{"compound": "Cu3Ni4Ti", "space_group": "I4/mmm", "method": "GGA-PBEsol", "density of states within about 0.2 eV of the Fermi energy [states/eV per atom]": 0.644, "modulus of rigidity (Hill average) [GPa]": 73.26, "Hill-averaged Young's modulus [GPa]": 195.4, "c11 [GPa]": 259.1, "c12 [GPa]": 154.8, "c13 [GPa]": 174.9}
{"compound": "Hf2TiN3", "space_group": "P21/m", "system": "(100) surface, 5.4 Å film", "method": "DFT-LDA", "density of states within about 0.2 eV of the Fermi energy [states/eV per atom]": 0.464}
{"compound": "Ga2B3N5", "space_group": "Cm", "method": "CAM-B3LYP", "calculated maximum bandgap in the neighbourhood of the Fermi energy [eV]": 7.479, "calculated electronic gap between occupied and empty levels [eV]": 7.479}
{"compound": "Rh4ZrHfMg2", "space_group": "P4/mmm", "system": "neutral vacant Rh site, simulation box of 32 atoms", "method": "HSE", "density of states within about 0.4 eV of the Fermi energy [states/eV per atom]": 0.296}
{"compound": "SnZn5Sc6", "space_group": "Cmmm", "method": "GGA-PBEsol", "K0 [GPa]": 82}
{"compound": "(110) GaCoIrSc surface", "space_group": "F-43m", "system": "t_film = 10.7 Å", "method": "BEEF-vdW", "remark": "doubtful", "near-EF spin polarization [%]": -20.32}
{"compound": "AlMgNa2F7 weberite", "system": "neutral vacant F site (next to 2 Mg), simulation box of 44 atoms", "method": "r2SCAN+rVV10", "total spin magnetic moment of the cell [μ_B]": 1, "max. atomic spin moment ms [μ_B]": 0.029}
{"compound": "stannite copper cadmium tin sulphide", "space_group": "I-42m", "method": "HSE", "calculated electronic gap between occupied and empty levels [eV]": 1.105}
{"compound": "(100) Cu2Co5 surface", "space_group": "Immm", "system": "t_film = 4.9 Å", "method": "GGA-PBEsol", "density of states within about 0.2 eV of the Fermi energy [states/eV per atom]": 1.046, "max. atomic spin moment ms [μ_B]": 1.925}
{"compound": "Zr2PS2", "space_group": "R-3m", "system": "sheet, 1 layer", "method": "r²SCAN", "work function φ [eV]": 5.54}
{"compound": "YSc2InN4", "space_group": "Imma", "system": "(110) surface, 9.2 Å film", "method": "r²SCAN", "VBM depth below vacuum [eV]": 3.86}
{"compound": "Cr4ZnMnS8", "space_group": "F-43m", "system": "neutral vacant S site (next to 3 Cr and 1 Zn), simulation box of 28 atoms", "method": "r²SCAN", "average nearest-neighbor outward relaxation at the defect site [Å]": -0.032, "maximum atomic displacement in the host lattice [Å]": 0.230}